According to MACE-MPA-0 (machine-learned potential), Co3Si [Pm-3m, no. 221] has a ΔHf of -0.3 eV atom⁻¹.

According to HISS, the (100) face of Sc4FeCo3 [I4/mmm, no. 139] (film 8.7 angstroms in thickness) (remark: doubtful: it includes the strain energy of another functional's geometry) has a surface energy σ of -0.1 J m-2.

According to DFT (r2SCAN), Na_Ca in BaCa2MgSi2O8 [P-3, no. 147] (sublattice concentration 1/6) has a lattice constant a of 5.421 Å, a unit-cell parameter c of 6.842 Å, a doped-site bond distance d_avg, averaged over the 4 nearest neighbours of 2.419 Å and a change in average atomic volume of 0.437 %.

At the hybrid DFT (HSE06) level, Sr_K (site 2 of 2) in CsK2InCl6 [R3, no. 146] (sublattice concentration 1/6) shows a lattice constant a of 7.830 Å, a unit-cell parameter c of 20.21 Å, a doped-site bond distance d_avg, averaged over the 6 nearest neighbours of 2.938 Å and a change in average atomic volume of 1.404 %.

According to mBEEF, MnCuGa [P-62m] has a DOS near EF (about ±0.2 eV) of 0.474 states/eV per atom, a spin polarization near the Fermi level of -36.93 % and a maximum site-projected spin moment of 3.769 μ_B.

At the DFT (PBEsol) level, Ag2BiO4 [I4_1/a, no. 88] shows a V/N of 13 Å^3/atom.

At the OFR2 level, Ba2CaRuO6 [Fm-3m, no. 225] (remark: not the ground state) shows a V/N of 14 Å^3/atom.

According to DFT (r2SCAN), As_Ag in L12 Ag3In (sublattice concentration 1/24) has a DOS near EF (about ±0.4 eV) of 0.303 states/eV per atom.

At the DFT (r2SCAN) level, Fr2WOCl5 [I4mm] shows a V/N of 31 Å^3/atom.

At the vdW-DF level, YMgZn11 [C2/m, no. 12] (middle pair) (remark: doubtful: it includes the strain energy of another functional's geometry) shows a binding energy Eb of the defect pair (negative for attraction) of -0.040 eV.

At the DFT (PBEsol) level, Bi_Ca[0] in CaLa2CBi [P4/mmm, no. 123] (30 atoms per supercell) shows a DOS near EF (about ±0.4 eV) of 0.437 states/eV per atom.

According to r2SCAN+rVV10, the (001) surface of NaRhF6 [Fm-3m] (12.5 Å film) has a maximum site-projected spin moment of 1.116 μ_B.